crystal, space group, system, theory, result
tetragonal S2Si, -, -, r²SCAN, median optical transition energy 6.887 eV
Ba2S6SiSn, C2, -, HSE12+SOC, median optical transition energy 7.873 eV
BeMg5S3Te3, Cm, -, HSE06, median optical transition energy 6.489 eV
HfS4Zr, C2/c, -, rev-vdW-DF2, median optical transition energy 3.527 eV
La3AgO6, P2/m, -, HSE12, median optical transition energy 8.945 eV
Ca3O8V2, R-3m, -, revTPSS, median optical transition energy 7.394 eV
HfLiPbRh, F-43m, -, PBEsol, median optical transition energy 3.022 eV
wurtzite BeSe, -, -, r²SCAN, median optical transition energy 7.110 eV
wolframite-type O4ScTa, -, -, TASK, median optical transition energy 9.068 eV
Mg2Si, Fm-3m, -, HSE06, median optical transition energy 3.352 eV
HfLi2Na2O4, P-1, -, mBEEF, median optical transition energy 9.363 eV
LiNbO3-type MgO3Ti, R3c, -, PBEsol, median optical transition energy 6.598 eV; reciprocal of the direction-averaged inverse hole effective mass 1.851 m_0
PtS2, P63mc, -, rev-vdW-DF2, median optical transition energy 2.583 eV
IrNaSnTi, F-43m, -, mBJ, median optical transition energy 2.905 eV
Al3GaP4, Pmm2, (100) biaxial strain ε = -0.75% (a {110} plane of the underlying cubic structure), PBEsol+D3(BJ), median optical transition energy 4.599 eV
tetragonal perovskite O3PbTi, -, -, HSE06, median optical transition energy 8.008 eV